DFT results

Q: What does HISS give for interstitial C in monoclinic HfO2 [P21/c] (net spin 0 μB at charge 0 and 1 μB at charge -1, in a metastable form at charge -1) (remark: a lower electronic state was found; one charge is never the lowest (negative U); such values missed their lab check)?
A: The vertical excitation energy from the defect level to the CBM, initial charge state -1 is 3.59 eV.